Computed values

PBE+D3(BJ) gives Mo3LiSe6 (space group P-3m1, #164) a calculated density of 6.961 g cm⁻³, an average nearest-neighbor distance of 2.557 Å, an a-axis lattice constant of 3.284 Å, a c of 19.63 Å and an average Mo-site bond length (6 nearest neighbors) of 2.558 Å.